First-principles data

A Ga atom (bonded to 4 O; 2.70 Å from the defect) at interstitial H (charge -1; as a hydroxyl; nearest metals Zn at 2.5 Å, Zn at 2.5 Å, Ga at 2.7 Å, In at 2.9 Å and Ga at 3.0 Å) in glassy InGaZnO4 was studied in LAK on r²SCAN geometries (remark: such values missed their lab check; a learned potential made the glass; it may ionize in a larger cell; metals trap two of the electrons, and in HSE06 such forms are almost never as stable as charge +1), where its gallium-71 quadrupolar coupling C_Q equals 10.5 MHz.
Within PBEsol, wurtzite ZnO with Ca on 25% of the cation sites (stress-free, one quasi-random Zn36Ca12O48 cell, single domain) (remark: the same calculation in r2SCAN+rVV10 missed its lab check) is found to have a d33 of 33.1 pm/V, a d31 of -13.9 pm/V, a d15 of -12.7 pm/V and an effective thin-film piezoelectric constant d33,f, clamped in plane, along c of 12.85 pm/V.
Substitutional Na on the Mo site (Na_Mo) in 3R-molybdenum disulfide was studied in HSE06, where its shortest Na–S bond length, q = -3 equals 2.56 Å and its displacement of Na from the lattice site in charge state -3 equals 0.02 Å.
Within transition-state theory on r²SCAN+rVV10, one Kr atom in SiOCN glass (H atomic fraction 11%, model stoichiometry Si40O40N18C10H14) (at the limiting constriction of one cell, ringed by 9 Si, 2 C, 4 N and 3 O atoms, centre 1.82 Å from the nearest atom of the unperturbed matrix, nearest contact Kr–H at 2.44 Å) (remark: not checked against measurements; the glass is a bond-switching model; uncertain by an order of magnitude or more; a real film may be far more permeable) is found to have a log10 of that cell's dilute-gas permeability in mol/(m s Pa) at 200 °C of -32.9 and a log10 of that cell's dilute-gas permeability in mol/(m s Pa) at 400 °C of -27.4.